DFT results

Within HSE06//r²SCAN+rVV10, initially bare hexagonal La2O3(0001), after adsorbing 11.6 HF per nm² (1.20 nm² cell) (remark: a rebuilt layer, which a real surface needn't reach) is found to have a modification-induced vacuum level shift, measured against the potential deep inside the slab of -0.37 eV.

Ge(100)-(2×1) passivated with one H per dimer atom, in which 3.1 H/nm² have been swapped for Cl (A = 1.28 nm² per surface cell) was studied in RPBE//r²SCAN+rVV10 (remark: r2SCAN+rVV10 missed its lab check on level shifts), where its modification-induced vacuum level shift, measured against the potential deep inside the slab equals 1.00 eV.

initially bare tetragonal SrTiO3(001), TiO2-ended, after replacing 7.4 O per nm² by S (A = 1.21 nm² per surface cell) was studied in r²SCAN+rVV10 (remark: a rebuilt layer, which a real surface needn't reach), where its modification-induced vacuum level shift, measured against the potential deep inside the slab equals 1.22 eV.

GaN(101̄0) with one NH₂ on each top Ga and one H on each top N, after 4.1 NH₂ per nm² are replaced by Cl (A = 0.99 nm² per surface cell) was studied in HSE06//r²SCAN+rVV10, where its modification-induced vacuum level shift, measured against the potential deep inside the slab equals 0.78 eV.